Computed values

Calculations on Pb2SnGeCl8 [P2/m] with PBEsol (remark: doubtful: the cell and its end members may not have kept one structure) yield an excess enthalpy over a mechanical mixture of R-3m PbSnCl4 and R-3m PbGeCl4 of 2.500 meV atom⁻¹.